Calculated properties

| Compound | Symmetry | Method | Refractive index at long wavelengths | Electronic permittivity | Refractive index at 589 nm | Birefringence at long wavelengths | Birefringence at 589 nm | Abbe number |
|---|---|---|---|---|---|---|---|---|
| C<sub>8</sub>H<sub>7</sub>NO<sub>3</sub>S | P2<sub>1</sub>/m | r2SCAN+rVV10 shifted to the HSE06 gap | 1.76 | 3.09 | 1.80 | 0.324 | 0.364 | 24 |